Computed values

Formula; System; Theory; Remark; Segregation energy E_seg, referenced to the lowest-energy site in bulk Ru (negative means segregation is favorable) [eV]
O atom occupying a grain-boundary interstice in hcp Ru, asymmetric 22° boundary, (10 -9 -1 7)/(5 -11 6 7); site ranked 100 of 136 from the most stable by a learned potential, 0.84 solute atoms per nm²; DFT (PBEsol); not checked against measurements; -0.56